DFT (r2SCAN) run on B4AsP3 (space group P-43m) finished: theoretical density = 3.61 g/cm³, E_compound − E_competing phases = 19 meV per atom, atomization energy per atom = 5.10 eV per atom